Computed values

DFT (r2SCAN) predicts that a neutral Hf vacancy in Ca2HfTaN4 in P2/m (32-atom cell) has a N(E) within ~0.4 eV of EF of 0.009 states/eV per atom.
DFT (PBEsol) gives SrCa5O6 in C2/m (remark: doubtful) an electron effective mass of 0.54 mₑ.
DFT (PBEsol) predicts that a (100) slab of Ba2SrFeO6 in I4/m (5.9 Å thick film) has a conduction band minimum below the vacuum level of 3.90 eV.
HSEsol predicts that a (110) thin film of CaLaS2 (film thickness ~12 Å, {100}-oriented with respect to the parent cubic axes, Sr in place of the outermost Ca) has a N(E) within ~0.2 eV of EF of 0.274 states/eV per atom.
BEEF-vdW predicts that a (10-10) slab of ScRu3Sn2 in P-3m1 (11.7 Å thick film) has a N(E) within ~0.2 eV of EF of 0.602 states/eV per atom.
r²SCAN+D3(BJ)-ATM+SOC gives neutral N_i in Mg3Y3PdCuGa in P3 (relative to the pure elements, supercell of 27 atoms) (remark: doubtful: it includes the strain energy of another functional's geometry) a ΔEf of -2.16 eV.
SCAN+rVV10 predicts that a (100) slab of Mo2CoNi in I4/mmm (3.7 Å thick film) (remark: doubtful: it includes the strain energy of another functional's geometry) has a specific surface energy of 3.07 J/m^2.
DFT (LDA) predicts that a neutral O vacancy (4-fold site) in PtAgBi2O6 in R3 (30-atom cell) has a N(E) within ~0.4 eV of EF of 0.344 states/eV per atom.